Calculated properties

HSE06 run on CuZn2 (P4/nmm) finished: formation energy = 0.0 eV/atom; vs experiment: CuZn2 (phase not stated): formation enthalpy -10.413 kcal/mol
MS-B86bl run on PrRhSi (P4/nmm) (remark: doubtful: it includes the strain energy of another functional's geometry) finished: formation energy = -0.9 eV/atom
PBEsol run on ordered Sn0.2Si0.3Ge0.5 (R3m) finished: formation energy = 0.1 eV/atom
rSCAN run on In7N3Sb4 (R3) (remark: doubtful: it includes the strain energy of another functional's geometry) finished: formation energy = 0.0 eV/atom
RPA@r²SCAN run on Ag2Bi2O2SSe (P4mm) finished: formation energy = -0.7 eV/atom
PBEsol run on ordered Cd0.2Zn0.8Se (R3m) finished: formation energy = -0.6 eV/atom
r²SCAN+D4 run on Li2O4Rb2Th (C2/m) finished: formation energy = -2.5 eV/atom
MS-B86bl run on Al2BaO9Sr2Zr (P-3m1) finished: formation energy = -2.7 eV/atom
RPA@r²SCAN run on Si3Ni2 (I4/mmm) finished: formation energy = 0.0 eV/atom
HSE06 run on Ba2AgO2F (R-3m) finished: formation energy = -2.4 eV/atom
MS0 run on O2Y (C2/m) (remark: doubtful: it includes the strain energy of another functional's geometry) finished: formation energy = -3.3 eV/atom
PET-MAD-S 1.6 (machine-learned potential) run on S3Se2TeZr3 (P3m1) (remark: doubtful: it includes the strain energy of another functional's geometry) finished: formation energy = -1.6 eV/atom
r2SCAN run on BaC4CaN4S4 (C2) finished: formation energy = -0.6 eV/atom
HSE06 run on Ta2NbAsSb2 (Amm2) finished: formation energy = -0.3 eV/atom
r²SCAN-L run on BaRuZnGe2 (I-4m2) finished: formation energy = -0.4 eV/atom
N12 run on BaS2 (Immm) finished: formation energy = -1.3 eV/atom
PBEsol run on BaLaO5Ti2 (P4/mmm) finished: formation energy = -3.1 eV/atom
PBEsol run on Al5P3Bi2 (R3m) finished: formation energy = -0.2 eV/atom
PET-MAD-S 1.6 (machine-learned potential) run on Ag5F8La (I-4m2) finished: formation energy = -2.1 eV/atom
RPA@r²SCAN run on B8 BeS finished: formation energy = -0.8 eV/atom; vs experiment: BeS (F-43m): formation enthalpy -233.9 kJ/mol (298 K)
HSE06 run on GeO16Sn3Zn8 (Cm) finished: formation energy = -1.5 eV/atom
r2SCAN run on tetragonal BaTiO3 (P4mm) finished: formation energy = -3.4 eV/atom; vs experiment: formation enthalpy -1659.8 kJ/mol, or -3.4405 eV/atom (298 K)
rVV10 run on C2CuN2S2 (P-1) (remark: not the ground state) finished: formation energy = 0.2 eV/atom
PBEsol run on AlGaO6Zn3 (R3m) finished: formation energy = -1.9 eV/atom
PET-OMat-S (machine-learned potential) run on SSe5Sn7Te (R3m) finished: formation energy = -0.4 eV/atom
LDA run on Ir3Si (I4/mcm) (remark: doubtful: it includes the strain energy of another functional's geometry) finished: formation energy = -0.4 eV/atom; vs experiment: formation enthalpy -36.7 kcal/mol (298 K)
rMS-RPBEl run on Hf2MoCN2 (Imm2) (remark: doubtful: it includes the strain energy of another functional's geometry) finished: formation energy = -1.0 eV/atom
r2SCAN run on AgMgP (P4/nmm) finished: formation energy = -0.3 eV/atom
RPA@r²SCAN run on SnHfO3 (R-3c) finished: formation energy = -2.6 eV/atom
PET-OMat-S (machine-learned potential) run on ordered MgS0.25Te0.75 (Amm2) finished: formation energy = -1.0 eV/atom
optB88-vdW run on GeSiTi (C2/c) finished: formation energy = -0.4 eV/atom
r2SCAN run on PbCd5Te6 (R3) finished: formation energy = -0.5 eV/atom